Calculated properties

## ζ-niobium(V) oxide, sodium interstitial defect (Na<sub>i</sub>)
DFT (r2SCAN) results
net atomic charge of Na from Bader analysis, defect charge state +1: 0.85 e

## Lu-substituted Pbca Hf<sub>0.5</sub>Zr<sub>0.5</sub>O<sub>2</sub> (antipolar orthorhombic), Lu/(all cations) = 12.5%, compensating O vacancy site fraction = 3.12%, σ = 0, single SQS configuration, Hf<sub>14</sub>Zr<sub>14</sub>Lu<sub>4</sub>O<sub>62</sub>
r2SCAN+rVV10 results
volume per cation: 33.81 Å^3

## charge-compensated Ca-doped HfO<sub>2</sub>, space group Pbcn (No. 60), 3.12% cation-site doping, 1.56% of O sites vacant, Hf<sub>31</sub>CaO<sub>63</sub> SQS supercell, one configuration, matched to the polar phase's (111) plane at +3% biaxial strain, own lowest-energy orientation
r2SCAN+rVV10 results
remark: not checked against measurements
relative energy with respect to the ferroelectric Pca2_1 film: 38.7 meV per formula unit

## gaseous MoO(Me-amd), name: (N,N'-dimethylacetamidinato)oxomolybdenum
PBE0-D3(BJ)//ωB97X-D3(BJ) results
remark: not checked against measurements
vertical IP: 6.64 eV
adiabatic ionization energy: 6.38 eV
E(neutral) − E(anion) with both at the neutral equilibrium geometry: 0.18 eV

## interstitial H near the Si<sub>3</sub>N<sub>4</sub>/Si(001) interface, depth 2.1 Å in Si (interface 1), bonded to 1 Si in charge state +1 and to 1 Si in charge state -1
hybrid DFT (HSE06) results
remark: one site in one model; its depth differs with its charge; this method missed its lab check
effective U for charge state 0: 0.66 eV

## a-SiO<sub>2</sub> with a surface OH coverage of 4.1 per nm², reaction [C2H3O2]* + HfCp2Cl2 → Cl* + [C2H3O2]Hf(C5H5)2Cl (HfCp2Cl2 = dichlorobis(cyclopentadienyl)hafnium) at a full inhibitor layer of acetic acid (bound by AcOH + OH* → C2H3O2* + H2O; 3.4 per nm²), less one molecule per cell,, 1.45 nm² periodic slab, gas held at 10 Pa
transition-state theory on HSE06-D3(BJ)//r2SCAN+rVV10 results
remark: not checked against measurements; one patch of a glass that a learned potential made; the slab has a lower form; with estimated vibrations
log10[k(250 °C)/s⁻¹] for the adsorbed precursor state reacting: -12.3

## CHCHC(C)O + O → CCHC(C)O + OH reaction with all species adsorbed on Ru(10-15)
r2SCAN+rVV10//rev-vdW-DF2 results
remark: the same calculation in rev-vdW-DF2 missed its lab check
ΔE‡ from the separately adsorbed reactants: 1.36 eV

## cubic diamond (carbon), substitutional sulfur (S<sub>C</sub>), charge state 0, defect concentration 1×10²⁰ cm⁻³, T = 300 K, within the RTA
HSE06 (partly with r2SCAN force constants) + T-matrix and Boltzmann transport results
remark: the same calculation in r2SCAN missed its lab check; from a small supercell, whose images affect the defect strongly; the force constants are rough
phonon frequency at 50% thermal conductivity accumulation: 4.7 THz
MFP below which phonons contribute 50% of the lattice thermal conductivity: 1800 nm

## gaseous V(O)Me⁻, quartet, anion of: methyloxovanadium
ωB97M-V//ωB97X-D3(BJ) results
remark: the doublet is spin-contaminated, so the true gap may differ much
electronic energy of the doublet relative to the quartet: 0.26 eV

## NH adsorbate layer on the Si termination of hexagonal MoSi<sub>2</sub>(10-11), surface cell area 1.07 nm²
optB88-vdW//rev-vdW-DF2 results
remark: not checked against measurements; the surface itself rearranges
average formation energy per adsorbate at a coverage of 13.1 nm⁻², relative to gas-phase NH<sub>3</sub> and H<sub>2</sub>: -0.56 eV
average formation energy per adsorbate at a coverage of 15.9 nm⁻², relative to gas-phase NH<sub>3</sub> and H<sub>2</sub>: -0.49 eV

## SiH<sub>2</sub>Cl(ads) → SiHCl(ads) + H(ads) on Si-terminated PtSi(011) (axes b < a < c)
rev-vdW-DF2 results
remark: this method missed its lab check
E<sub>a</sub> from the adsorbed reactant: 0.50 eV

## clean a-InGaZnO<sub>4</sub> slab, N atom (bonded to 2 C and Hf, and to Ga of the surface) of intact adsorbed HfCp(NMe2)3, adsorbed at a surface density of 0.86 × 10¹⁴ per cm²
HSE06 ΔSCF on r2SCAN+rVV10 geometries results
remark: its lab check passed, but had no case like this; one small patch, and a learned potential made the glass
nitrogen 1s ionisation energy referred to the adsorbate-free surface's vacuum level after calibration against a single measured line: 404.24 eV

## HCl adsorbed on Mo(110) precovered with 10.7 O per nm², 1.12 nm² cell
rev-vdW-DF2 results
remark: an adsorbed state may be short-lived; the layer has a lower arrangement that the search missed
Bader charge on the adsorbate (net): 0.05 e
Δφ on adsorption: -0.10 eV
highest-frequency harmonic mode of the adsorbate: 2597 cm^-1

## surface reaction NiCl<sub>2</sub>* + H* ⟶ NiCl* + HCl* on the Al/Ni-terminated NiAl(110) slab
r2SCAN+rVV10//rev-vdW-DF2 results
remark: this method puts whole depositions too far uphill
reaction energy at infinite separation of the adsorbed species: 1.51 eV

## amorphous mixed oxide of indium, gallium and zinc in the atomic proportions 5:1:6, O atom (of a hydroxyl; neighbours In at 2.15 Å (which has 6 O), In at 2.19 Å (6 O), In at 2.37 Å (5 O); H at 0.971 Å; 0.97 Å from the defect) at interstitial H (charge +1; as a hydroxyl; nearest metals In at 2.6 Å, In at 2.6 Å, In at 2.7 Å, In at 2.8 Å and Zn at 3.5 Å)
LAK on r2SCAN geometries results
remark: such values missed their lab check; a learned potential made the glass; includes a lasting rearrangement of the glass
¹⁷O QCC (C_Q): -7.21 MHz
EFG asymmetry parameter η: 0.22

## one Na adatom on free-standing 1L 1H-MoS<sub>2</sub> with one substitutional Re (Re_Mo), as-landed position, N<sub>sheet</sub> = 81 with PBC
HSE06+rVV10 on r2SCAN+rVV10 geometries results
HOMO energy relative to the vacuum level on the atom's side: -4.21 eV
LUMO energy relative to the vacuum level on the atom's side: -3.47 eV

## isolated Hg⁰–Tl⁰ atom pair, lowest of the calculated electronic states
scalar-relativistic r2SCAN results
HOMO energy at 0.45 Å: -3.23 eV
HOMO energy at 0.5 Å: -3.62 eV
HOMO energy at 0.6 Å: -2.89 eV
HOMO energy at 0.7 Å: -2.95 eV
HOMO energy at 0.8 Å: -3.69 eV
HOMO energy at 0.9 Å: -5.03 eV

## bare Si(100) slab with p(2×2) dimer buckling, As atom (bonded to 3 H, and to Si of the surface) of intact adsorbed AsH3, adsorbed at a surface density of 0.85 × 10¹⁴ per cm²
HSE06 ΔSCF on r2SCAN+rVV10 geometries results
remark: not checked against measurements; at best metastable, as a reacted form is lower
As 3d5/2 core-level shift with respect to As bound to 3 H atoms in gaseous AsH<sub>3</sub>: -0.24 eV

## gas-phase reaction HfEt(NMe2)3 → HfEt(NMe2)2 + NMe2
PBE0-D3(BJ) results
initial-state Hf-N bond length for the ligand that is lost: 2.025 Å
total bond order to the leaving ligand (Wiberg-Mayer analysis): 1.00
relaxed bond force constant k<sub>relaxed</sub> for the bond that dissociates: 308 N/m
QTAIM charge of the leaving ligand in the reactant: -0.59 e
vertical electronic dissociation energy (unrelaxed fragments): 421 kJ mol⁻¹

## amorphous mixed oxide of indium, gallium and zinc in the atomic proportions 3:1:1, O atom (bonded to 2 In and 2 Zn at 2.00 to 2.30 Å), quenched sample no. 2, free of defects
DFT (r2SCAN) results
remark: such values missed their lab check; a learned potential made the glass; the sign means little, as η is near 1
¹⁷O QCC (C_Q): 2.02 MHz
EFG asymmetry parameter η: 0.90

## the reaction ring-C6* → chain-C6* on Ru/Si-terminated CsCl-type RuSi(110), chain-C6: a chain of bare carbon atoms, ring-C6: a ring of bare carbon atoms
rev-vdW-DF2 results
remark: this method missed its lab check; the surface itself rearranges
E<sub>a</sub> from the adsorbed reactant: 1.55 eV

## wurtzite BeO [P63mc], Ta on Be's site
DD-RSH-CAM results
PL FWHM (300 K, electron capture, initial charge +2): 0.88 eV

## loss of one H atom from adsorbed CHNH<sub>2</sub> to the surface, forming CNH<sub>2</sub>* and H*, on Si-terminated TiSi<sub>2</sub> (C54) (111)
RPBE//rev-vdW-DF2 results
E<sub>a</sub> from the adsorbed reactant: 0.81 eV

## electron-attachment-induced fragmentation of vapor-phase VOBr into VBr⁻ and neutral O
CCSD(T)//ωB97X-D3(BJ) results
remark: not checked against measurements; some of this molecule's thresholds have a large triples correction; a ground state's spin is unsure
0 K thermochemical threshold energy: 5.46 eV